## C2* → 2 C* on the W(110) surface
harmonic transition-state theory on optB88-vdW//rev-vdW-DF2 results
remark: the same calculation in rev-vdW-DF2 missed its lab check on barriers
log10 of the rate constant of the forward reaction in s⁻¹ at 200 °C: -6.3
log10 of the rate constant of the forward reaction in s⁻¹ at 300 °C: -2.8
log10 of the rate constant of the forward reaction in s⁻¹ at 400 °C: -0.4
log10(k_rev/s⁻¹) at 300 °C, per site at unit coverages: -1.1

## amorphous In-Zn oxide (In:Zn = 1:5), O atom (bonded to 1 In and 3 Zn; 3.64 Å from the defect) at an O vacancy (charge +2; the missing O was bonded to 4 Zn; nearest metals Zn at 2.0 Å, Zn at 2.4 Å, Zn at 2.4 Å, Zn at 2.5 Å and Zn at 3.2 Å)
HSE06 on r2SCAN geometries results
remark: such values missed their lab check; a learned potential made the glass; includes a lasting rearrangement of the glass
¹⁷O C_Q: -1.82 MHz

## amorphous indium-gallium oxide (2:1 In:Ga), O atom (bonded to 2 In and 1 Ga; 2.30 Å from the defect) at an O vacancy holding one H (charge +1; as H on metal; the missing O was bonded to 2 In and 1 Ga; nearest metals Ga at 1.9 Å, In at 2.0 Å, In at 2.1 Å, Ga at 3.4 Å and In at 3.6 Å)
HSE06 on r2SCAN geometries results
remark: such values missed their lab check; a learned potential made the glass
¹⁷O C_Q: 3.84 MHz

## Ta (Im-3m, No. 229), aluminum atoms randomly occupying tantalum lattice sites, 6.0 per 100 lattice sites
LDA on PBEsol geometries results
electronic density of states at the Fermi energy, N(EF): 1.1 states/(eV atom)

## an As dangling bond (backed by two Ga and one As) near the interface of Al2O3 on As-terminated GaAs(001), 1.2 Å into the GaAs from interface 1, the upper As-terminated (001) face of GaAs against Al2O3, total charge 0, reaction: As• + H2 → As-H + H
LC-ωPBE results
remark: one path at one site in one model; the dangling bond's spin starts on another atom; a route with other bond changes is lower; the released atom ends up bonded, not free; not checked against measurements
energy barrier from the initial state to the transition state: 0.76 eV
back-reaction barrier, Eb,rev: 0.90 eV

## amorphous oxide with a metal composition of In:Ga:Zn = 5:1:6, O atom (bonded to 1 In and 2 Zn at 1.91 to 2.08 Å), defect-free, quenched sample 2
LAK on r2SCAN geometries results
remark: such values missed their lab check; a learned potential made the glass
¹⁷O C_Q: -3.02 MHz

## substrate-free 1L 2H-WSe2 containing an intralayer C interstitial
r2SCAN+rVV10 results
favoured charge state q for EF in the middle of the gap: 0.00 e

## subsurface interstitial O under the Al-terminated γ-TiAl(110) surface, indices of the four-atom cell, the most weakly bound atom of an adsorbed layer of 4.4 O atoms/nm² (3 per cell), with the others left on the surface, most stable site up to 2.15 Å deep
rev-vdW-DF2 results
smallest of the three oxygen vibration frequencies in the rigid-lattice approximation: 426 cm⁻¹
intermediate frequency among the three frozen-host vibrational modes of the oxygen atom: 452 cm⁻¹
O local vibrational mode (LVM) frequency, highest of three, host frozen: 494 cm⁻¹

## NiAl(110) surface carrying 13.0 adsorbed fluorine atoms per nm², with no adsorbates beforehand, reaction 1/2 F2(g) → F(surface), 0.92 nm² cell
RPBE//r2SCAN+rVV10 results
remark: r2SCAN+rVV10 missed its lab check; a rebuilt layer, which a real surface needn't reach
mean ΔE_rxn from zero up to this coverage: -3.86 eV
avg. reaction energy, initial coverage 8.7 nm⁻², final coverage as stated: -3.96 eV

## Nb (Im-3m, No. 229), freestanding NW (wire axis ∥ [111], D = 1.97 nm), 48 atoms per repeat, 300 K, current along the wire, by projection on atomic spheres
r2SCAN meta-GGA results
remark: the k-mesh may miscount a channel
fraction of the ballistic conductance carried by undercoordinated atoms: 46.0 %

## monoclinic Ga2O3, arsenic atom occupying an oxygen lattice site, charge +2, spin 1/2, on the O site with 3 Ga at a mean 1.91 Å, about C1 symmetry, nucleus: As with 1 O at 1.83 Å and 2 Ga at 2.31 to 2.48 Å, part of the defect and with the most spin
PBEsol on HSE06 geometries results
remark: this charge is never the stable one; the isotropic part lacks core polarization; in a test radical the isotropic part was over 25% off the all-electron value
A_iso(⁷⁵As): 45.7 MHz
⁷⁵As anisotropic hyperfine constant b (A∥ = a + 2b): 212 MHz

## wurtzite-type AlN containing Hf at 6.25% of cation sites and charge-balancing cation vacancies at 2.08% of cation sites, stress-free, one quasi-random Al44Hf3N48 cell, single domain
DFT-LDA results
remark: the same calculation in r2SCAN+rVV10 missed its lab check
piezoelectric modulus d33: 8.4 pm/V
piezoelectric modulus d31: -3.2 pm/V
piezoelectric modulus d15: -3.5 pm/V
effective d33,f of a film clamped by its substrate, along c: 6.03 pm/V